Computed values

Within r2SCAN+rVV10, a substrate-free ZrO2 film 6 cation layers thick, cut parallel to the (010) plane of the antipolar Pbca crystal (Miller indices referred to a 10.1 × 5.3 × 5.1 Å cell, 5 H2O adsorbed per 51 Å² surface cell on each side) (remark: this method missed its lab check; the bare film is only metastable) is found to have an energy change from the bare film (per H2O taken up, negative if favorable) of -1.437 eV.

Within LDA on r2SCAN+rVV10 geometries, a free-standing (112) film of 8 cation layers cut from tetragonal (P42/nmc) Hf0.5Zr0.5O2 (indexed on a 3.6 × 3.6 × 5.2 Å cell, Hf and Zr in alternate planes, with 1 HCl taken up on each face per 37 Å² cell) (remark: not checked against measurements; it may have no barrier to the lower form; rough, as the bare film leaves this phase; only metastable) is found to have an energy change from the bare film (per HCl taken up, negative if favorable) of -2.137 eV.

Within PBEsol on r2SCAN+rVV10 geometries, a free-standing (001) film of 6 cation layers cut from antipolar orthorhombic (Pbca) HfO2 (indexed on a 10.0 × 5.2 × 5.0 Å cell, with 2 HF taken up on each face per 52 Å² cell) (remark: not checked against measurements; the bare film is only metastable) is found to have an energy change from the bare film (per HF taken up, negative if favorable) of -2.352 eV.